* non-crystalline SiO2 bearing 4.1 surface OH groups per nm², reaction O-H* + O-Pd(acac)* → (O)2Pd* + Hacac (later ligand exchange; following O-H* + Pd(acac)2 → O-Pd(acac)* + Hacac; the grafted Pd is bonded to one O and one OH of the surface), 1.45 nm² supercell: r²SCAN+rVV10 (remark: this method missed its lab check on barriers; may be largely strain; one patch of a glass that a learned potential made) energy barrier from the path's initial state 1.04 eV, back-reaction barrier from the surface-bound products 0.13 eV